Calculated properties

According to rSCAN, hexagonal tungsten monosulfide (P$\bar{6}$m2, #187) has an average DOS within approximately ±0.2 eV of the Fermi level of 0.823 states/eV per atom and an average electron speed at the Fermi level of 5.765 10⁵ m/s.
According to DFT-r2SCAN, tetragonal V$_{3}$Ni$_{2}$ (I4/mmm, #139) (uniaxially strained by -1% along [001]) has an average DOS within approximately ±0.2 eV of the Fermi level of 0.890 states/eV per atom, an elastic strain energy of 1.182 meV atom⁻¹ and a uniaxial normal stress (compression negative) of -3.110 GPa.
According to DFT-HSE06, trigonal CaAu$_{2}$AgZn$_{2}$ (P$\bar{3}$m1, #164) has an average DOS within approximately ±0.2 eV of the Fermi level of 0.303 states/eV per atom.
At the rev-vdW-DF2 level, tetragonal PtAl$_{4}$Ge (P4/mmm, #123) shows an average DOS within approximately ±0.2 eV of the Fermi level of 0.243 states/eV per atom.
According to DFT-PBEsol, tetragonal Al$_{4}$AsSe$_{3}$ (I4/mmm, #139) (same cell size and shape as Al$_{4}$AsS$_{3}$) has an average DOS within approximately ±0.2 eV of the Fermi level of 0.289 states/eV per atom.
At the DFT-PBEsol level, FeB-type manganese monoboride (Pnma, #62) shows an average DOS within approximately ±0.2 eV of the Fermi level of 0.611 states/eV per atom, a spin polarisation in the vicinity of the Fermi level of 31.41 % and a largest single-site spin moment (m$_{max}$) of 1.757 Bohr magnetons.
At the HSE03 level, FeSi (Pm-3m) (at 6 GPa) (remark: doubtful: the average over energy may be far from the value at the Fermi level itself, and can even change the other way) shows an average DOS within approximately ±0.2 eV of the Fermi level of 0.077 states/eV per atom.
At the rMGGAC level, WV2B6 (P6/mmm) (remark: doubtful: the run may have ended in a false, metastable or unconverged electronic or spin state) shows an average DOS within approximately ±0.2 eV of the Fermi level of 0.479 states/eV per atom.
At the DFT-PBEsol level, tetragonal BaAgAu$_{2}$Ga (I$\bar{4}$m2, #119) shows an average DOS within approximately ±0.2 eV of the Fermi level of 0.394 states/eV per atom, a VRH shear modulus G of 12.22 GPa, a VRH-averaged elastic modulus E of 34.66 GPa, an elastic stiffness constant C$_{11}$ of 81.11 GPa, an elastic stiffness constant C$_{12}$ of 58.58 GPa and an elastic stiffness constant C$_{13}$ of 69.00 GPa.
At the DFT-r2SCAN level, CsCl-type CoHf (remark: not the ground state) shows an average DOS within approximately ±0.2 eV of the Fermi level of 0.385 states/eV per atom, an average electron speed at the Fermi level of 5.727 10⁵ m/s, a spin polarisation in the vicinity of the Fermi level of 63.71 % and a largest single-site spin moment (m$_{max}$) of 1.425 Bohr magnetons.
According to DFT-r2SCAN, trigonal MoSi$_{3}$C$_{4}$ (P3m1, #156) has an average DOS within approximately ±0.2 eV of the Fermi level of 0.160 states/eV per atom.
According to DFT-PBEsol, cubic IrCo$_{7}$ (Fm$\bar{3}$m, #225) has an average DOS within approximately ±0.2 eV of the Fermi level of 1.312 states/eV per atom, a spin polarisation in the vicinity of the Fermi level of -44.36 %, a VRH shear modulus G of 125.8 GPa, a VRH-averaged elastic modulus E of 320.8 GPa, an elastic stiffness constant C$_{11}$ of 341.4 GPa and an elastic stiffness constant C$_{12}$ of 186.1 GPa.
At the DFT (LDA) level, hexagonal AgCuSn (P$\bar{6}$m2, #187) shows an average DOS within approximately ±0.2 eV of the Fermi level of 0.281 states/eV per atom and an average electron speed at the Fermi level of 9.469 10⁵ m/s.
At the DFT-HSE06 level, hexagonal CaCuAl (P$\bar{6}$2m, #189) shows an average DOS within approximately ±0.2 eV of the Fermi level of 0.409 states/eV per atom.
According to OFR2, Mg3Cu2Ag3 (P-62m) has an average DOS within approximately ±0.2 eV of the Fermi level of 0.328 states/eV per atom.
According to AM05, tetragonal LaPt$_{2}$Ge$_{2}$ (I4/mmm, #139) has an average DOS within approximately ±0.2 eV of the Fermi level of 0.618 states/eV per atom.
According to DFT-HSE06, hexagonal Zr$_{3}$Pt$_{2}$LiZn$_{3}$ (P$\bar{6}$2m, #189) has an average DOS within approximately ±0.2 eV of the Fermi level of 0.430 states/eV per atom.
According to r2SCAN+SOC, AuAgSn (P4/nmm) has an average DOS within approximately ±0.2 eV of the Fermi level of 0.325 states/eV per atom.
At the HISS level, hexagonal Ti$_{2}$AlN (P6$_{3}$/mmc, #194) shows an average DOS within approximately ±0.2 eV of the Fermi level of 0.337 states/eV per atom.
At the r2SCAN+SOC level, tetragonal LaLiBi$_{2}$ (P4/nmm, #129) (same cell size and shape as LaPdBi$_{2}$) shows an average DOS within approximately ±0.2 eV of the Fermi level of 0.304 states/eV per atom.
According to DFT-PBEsol, cubic LaYAuPd (F$\bar{4}$3m, #216) (same cell size and shape as LaYIrPd) has an average DOS within approximately ±0.2 eV of the Fermi level of 0.792 states/eV per atom, an average electron speed at the Fermi level of 4.545 10⁵ m/s, an orientationally averaged unscreened plasma frequency of 5.303 eV and a ρ$_{0λ}$ averaged over transport directions of 9.313 10⁻¹⁶ Ω m².
According to DFT-HSE06, cubic LaAu$_{4}$Pd (F$\bar{4}$3m, #216) has an average DOS within approximately ±0.2 eV of the Fermi level of 0.490 states/eV per atom, a VRH shear modulus G of 38.19 GPa, a VRH-averaged elastic modulus E of 103.6 GPa, an elastic stiffness constant C$_{11}$ of 169.8 GPa, an elastic stiffness constant C$_{12}$ of 95.19 GPa and an elastic stiffness constant C$_{44}$ of 38.77 GPa.
At the PBEsol+SOC level, tetragonal Ti$_{4}$IrAg (P4/mmm, #123) (at a pressure of 8 GPa) shows an average DOS within approximately ±0.2 eV of the Fermi level of 0.525 states/eV per atom.
At the DFT-r2SCAN level, AgPtNiZn (I-4m2) shows an average DOS within approximately ±0.2 eV of the Fermi level of 0.504 states/eV per atom, an average electron speed at the Fermi level of 5.900 10⁵ m/s, an orientationally averaged unscreened plasma frequency of 6.362 eV, a ħω_p,ab of 6.320 eV, a free-carrier plasma energy in the c direction of 6.446 eV and a ρ$_{0λ}$ averaged over transport directions of 8.704 10⁻¹⁶ Ω m².
At the DFT-PBEsol level, cubic TiNiPtAl (F$\bar{4}$3m, #216) shows an average DOS within approximately ±0.2 eV of the Fermi level of 0.839 states/eV per atom and an average electron speed at the Fermi level of 2.950 10⁵ m/s.
At the DFT (LDA) level, rhombohedral InGeTe$_{2}$ (R$\bar{3}$m, #166) (+3% biaxial strain in (0001), no Poisson relaxation) shows an average DOS within approximately ±0.2 eV of the Fermi level of 0.466 states/eV per atom and an average electron speed at the Fermi level of 7.021 10⁵ m/s.
At the DFT-HSE06 level, TiInSeS (R3m) (on the lattice of ZrInSeS) shows an average DOS within approximately ±0.2 eV of the Fermi level of 0.612 states/eV per atom and an average electron speed at the Fermi level of 3.644 10⁵ m/s.
According to OFR2, cubic Nb$_{6}$AlSn (Pm$\bar{3}$, #200) has an average DOS within approximately ±0.2 eV of the Fermi level of 1.425 states/eV per atom.
At the DFT-r2SCAN level, tetragonal Sr$_{2}$GaAl$_{7}$ (P$\bar{4}$m2, #115) shows an average DOS within approximately ±0.2 eV of the Fermi level of 0.192 states/eV per atom.
According to rSCAN, hexagonal CaLiAl (P$\bar{6}$2m, #189) (remark: doubtful) has an average DOS within approximately ±0.2 eV of the Fermi level of 0.944 states/eV per atom.
According to optB88-vdW, Mo2GeSi3 (C2) has an average DOS within approximately ±0.2 eV of the Fermi level of 0.263 states/eV per atom.
At the r2SCAN+rVV10 level, orthorhombic NbVW$_{2}$ (Cmmm, #65) shows an average DOS within approximately ±0.2 eV of the Fermi level of 0.712 states/eV per atom and an average electron speed at the Fermi level of 5.373 10⁵ m/s.